Calculated properties

Q: What does r2SCAN meta-GGA give for the Pb(In) defect (site 3 of 4) in AgIn4Bi (Pm, No. 6) (x_Pb = 25%)?
A: The DOS within ~0.4 eV of E_F is 0.426 states/eV per atom.

Task: estimate the HSE06 hybrid DFT result for the neutral V(Si) defect (site 1 of 6) in ordered Sn0.0625Ge0.5625Si0.375 (R3m, No. 160) (supercell of 48 atoms).
Answer: computed highest occupied to lowest unoccupied eigenvalue gap 0.000 eV